First-principles data

Q: What does HSE06 give for Na2SiO3 (Cmc21)?
A: The calculated bandgap is 5.75 eV.

Task: estimate the r2SCAN+rVV10 result for ZrTeSe2 (P2_1/m, monoclinic).
Answer: calculated bandgap 0.00 eV